Calculated properties

Task: estimate the DFT (PBEsol) result for the vacancy-scandium pair (V_Y–Sc_Y) in bixbyite yttrium(III) oxide (in the lowest-energy configuration along its migration path) (remark: a rival form or path lies close; not checked against measurements).
Answer: relaxation volume for q = -3, EF at the VBM 5.5 Å3 and Ω_rel for q = -3 with EF at the conduction-band minimum -6.7 Å3

Task: estimate the r2SCAN meta-GGA result for the rearranged defect that replaces one Pd with C in PdSi in Pnma.
Answer: relaxation volume V_rel calculated with a supercell of 192 lattice sites -0.2 Å3, minimum interatomic distance between the defect atom and Si 1.85 Å and Q_Bader(C), defect atom -2.85 e

Task: estimate the HSE06 hybrid DFT result for the oxygen-hafnium pair (O_i–Hf_Si) in alpha-quartz silicon dioxide in P3_221, #154 (most stable configuration of each charge state) (remark: depends on the cell's size; not checked against measurements).
Answer: relaxation volume for q = -2, EF at the VBM 47.1 Å3, Ω_rel for q = -2 with EF at the conduction-band minimum 13.4 Å3, formation energy shift per percent of tensile biaxial (001) strain, q = -2, at EF = EV -247 meV/%, strain sensitivity of the defect formation energy under [100] uniaxial tensile stress, signed minimum over orientations (q = -2, Fermi level at VBM) -141 meV/% and maximum strain derivative of the defect formation energy over orientations, uniaxial tension along [100], charge state -2, Fermi level at the VBM -99 meV/%

Task: estimate the HSE06 hybrid DFT result for interstitial As in rhombohedral LaAlO3 in R-3c (in the lowest form on its migration path) (remark: rough, as the host's stress is far from linear; not checked against measurements).
Answer: relaxation volume for q = +3, EF at the VBM 25.9 Å3 and Ω_rel for q = +3 with EF at the conduction-band minimum 21.5 Å3

Q: What does DD-r2SCAN give for the strontium-carbon pair (Sr_Zr–C_O) in monoclinic zirconium oxide in P2_1/c, #14 (most stable configuration of each charge state) (remark: not checked against measurements)?
A: The relaxation volume for q = +2, EF at the VBM is 13.7 Å3, the Ω_rel for q = +2 with EF at the conduction-band minimum is 14.3 Å3, the formation energy shift per percent of tensile biaxial (001) strain, q = +2, at EF = EV is -152 meV/% and the strain derivative of the defect formation energy under uniaxial tension along [100], charge state +2, Fermi level at the VBM is -12 meV/%.

Task: estimate the HSE06 hybrid DFT result for the sulfur-beryllium pair (S_O–Be_Ga) in β-gallia (most stable configuration of each charge state) (remark: not checked against measurements).
Answer: relaxation volume for q = +3, EF at the VBM 10.2 Å3, Ω_rel for q = +3 with EF at the conduction-band minimum 32.5 Å3, formation energy shift per percent of tensile biaxial (001) strain, q = +3, at EF = EV 41 meV/% and strain derivative of the defect formation energy under uniaxial tension along [100], charge state +3, Fermi level at the VBM 106 meV/%

Q: What does r2SCAN meta-GGA give for interstitial molybdenum in tetragonal germanium oxide (in the lowest-energy configuration along its migration path) (remark: a rival form or path lies close; not checked against measurements)?
A: The relaxation volume for q = +2, EF at the VBM is 31.1 Å3 and the Ω_rel for q = +2 with EF at the conduction-band minimum is 47.6 Å3.

Task: estimate the r2SCAN meta-GGA result for the vacancy-nitrogen pair (V_Al–N_i) in Al5W in P6_322, #182 (vacancy on the 2b Al site, in a hole beside the vacant site) (remark: probably only metastable against splitting into two defects).
Answer: relaxation volume V_rel calculated with a supercell of 216 lattice sites 7.6 Å3, minimum interatomic distance between the defect atom and Al 1.80 Å and distance from the N defect atom to the center of the vacant site 2.44 Å

Task: estimate the r2SCAN meta-GGA result for the hydrogen-magnesium pair (H_i–Mg_C) in cubic diamond (carbon) (most stable configuration of each charge state).
Answer: relaxation volume for q = -1, EF at the VBM 13.3 Å3, Ω_rel for q = -1 with EF at the conduction-band minimum 12.4 Å3, lowest (most negative or least positive) strain derivative of the formation energy among defect orientations, (001) biaxial tension, charge state -1, Fermi level at the valence band maximum -676 meV/%, max. slope of formation energy vs. (001) biaxial tensile strain across orientational variants of the defect, q = -1, EF = VBM -649 meV/%, strain sensitivity of the defect formation energy under [110] uniaxial tensile stress, signed minimum over orientations (q = -1, Fermi level at VBM) -403 meV/% and maximum strain derivative of the defect formation energy over orientations, uniaxial tension along [110], charge state -1, Fermi level at the VBM -237 meV/%

Q: What does DD-r2SCAN give for the sodium-platinum pair (Na_i–Pt_Si) in diamond cubic silicon (most stable configuration of each charge state) (remark: the spin is unsure)?
A: The relaxation volume for q = -1, EF at the VBM is 12.3 Å3, the Ω_rel for q = -1 with EF at the conduction-band minimum is 15.0 Å3, the lowest (most negative or least positive) strain derivative of the formation energy among defect orientations, (001) biaxial tension, charge state -1, Fermi level at the valence band maximum is -260 meV/%, the max. slope of formation energy vs. (001) biaxial tensile strain across orientational variants of the defect, q = -1, EF = VBM is -15 meV/%, the strain sensitivity of the defect formation energy under [110] uniaxial tensile stress, signed minimum over orientations (q = -1, Fermi level at VBM) is -127 meV/% and the maximum strain derivative of the defect formation energy over orientations, uniaxial tension along [110], charge state -1, Fermi level at the VBM is -7 meV/%.

Task: estimate the HSE06 hybrid DFT result for hafnium substituting for gallium in CuAu-I ordered In0.5Ga0.5As (ordered alloy, ground-state structure in each charge state) (remark: not checked against measurements).
Answer: relaxation volume for q = +1, EF at the VBM 13.0 Å3, Ω_rel for q = +1 with EF at the conduction-band minimum 29.7 Å3, formation energy shift per percent of tensile biaxial (001) strain, q = +1, at EF = EV -107 meV/% and change in formation energy per unit tensile strain under uniaxial stress along [100] of the tetragonal cell, charge state +1, Fermi level at the valence band maximum -52 meV/%

Task: estimate the r2SCAN meta-GGA result for the vacancy-sulfur pair (V_C–S_C) in 4H-silicon carbide (most stable configuration of each charge state) (remark: not checked against measurements).
Answer: relaxation volume for q = +1, EF at the VBM 7.8 Å3, Ω_rel for q = +1 with EF at the conduction-band minimum 8.1 Å3, formation energy shift per percent of tensile biaxial (001) strain, q = +1, at EF = EV -78 meV/%, strain sensitivity of the defect formation energy under [100] uniaxial tensile stress, signed minimum over orientations (q = +1, Fermi level at VBM) -147 meV/% and maximum strain derivative of the defect formation energy over orientations, uniaxial tension along [100], charge state +1, Fermi level at the VBM 27 meV/%